According to HSE06, MgCa$_5$Se$_6$ (C2/m) has an ion-clamped dielectric constant of 5.15, a refractive index (RI) of 2.27, a double refraction of 0.001, an optical reflectivity at photon energies below E$_g$ of 0.151 and an electronic polarizability of 41.4 Å³ per formula unit.
At the r2SCAN level, BeHg$_3$S$_4$ (I$\bar{4}$2m) shows an ion-clamped dielectric constant of 7.93, an ionic part of the relative permittivity of 11.5, a refractive index (RI) of 2.82, a double refraction of 0.053, an optical reflectivity at photon energies below E$_g$ of 0.227 and an electronic polarizability of 29.9 Å³ per formula unit.
According to HSE06, Cu$_2$La$_2$O$_2$SeS (P4mm) has an ion-clamped dielectric constant of 6.23, a refractive index (RI) of 2.50, a double refraction of 0.171, an optical reflectivity at photon energies below E$_g$ of 0.183 and an electronic polarizability of 21.3 Å³ per formula unit.
According to r²SCAN and r²SCAN+rVV10, Ca(NH3)(H5BN)2 (P21/c) has an ion-clamped dielectric constant of 2.63, an ionic part of the relative permittivity of 2.96, a refractive index (RI) of 1.62, a double refraction of 0.021, an optical reflectivity at photon energies below E$_g$ of 0.056 and an electronic polarizability of 13.1 Å³ per formula unit.
At the r²SCAN+U and HSE06 level, inverse weberite MnFeF$_5$·2H$_2$O shows an ion-clamped dielectric constant of 2.37, an ionic part of the relative permittivity of 4.94, a refractive index (RI) of 1.54, a double refraction of 0.042, an optical reflectivity at photon energies below E$_g$ of 0.045 and an electronic polarizability of 10.3 Å³ per formula unit.
According to r2SCAN, AgLaCa$_2$S$_4$ (P2/m) (remark: has imaginary modes) has an ion-clamped dielectric constant of 5.54, a refractive index (RI) of 2.35, a double refraction of 0.053, an optical reflectivity at photon energies below E$_g$ of 0.163, an electronic polarizability of 27.1 Å³ per formula unit and a highest longitudinal-optic (LO) polar mode frequency of 340 1/cm.
At the r²SCAN and HSE06 level, GaNiDy$_3$S$_7$ (P6$_3$) shows an ion-clamped dielectric constant of 6.59, an ionic part of the relative permittivity of 8.28, a refractive index (RI) of 2.57, a double refraction of 0.057, an optical reflectivity at photon energies below E$_g$ of 0.193 and an electronic polarizability of 37.7 Å³ per formula unit.
According to HSE06, NiSrF$_4$ (P2$_1$/c) has an ion-clamped dielectric constant of 2.26, a refractive index (RI) of 1.50, a double refraction of 0.029, an optical reflectivity at photon energies below E$_g$ of 0.040 and an electronic polarizability of 5.76 Å³ per formula unit.